Calculated properties

Formula	Symmetry	Case	Theory	Remark	Result
(010)-oriented HfTi2SiO8 surface	Cmm2, No. 35	9.7 Å film	HSE06	-	computed smallest direct gap 2.759 eV
ordered Hf0.25Ti0.75O2	Immm, No. 71	neutral Hf antisite on the Ti site (Hf_Ti) (site 1 of 2), 36-atom cell, from the pure elements	AM05	doubtful: it includes the strain energy of another functional's geometry	formation energy -1.27 eV
Bi2O2Se (bismuth oxyselenide)	I4/mmm, No. 139	C on the Se site (C_Se), 1 in 5	HSE06	-	computed widest gap near the Fermi level 1.297 eV; computed gap between filled and empty levels 1.297 eV
YAlCO	R-3m, No. 166	-	N12	doubtful	mean electronic relative permittivity 9.304; long-wavelength refractive index (mean over directions) 3.050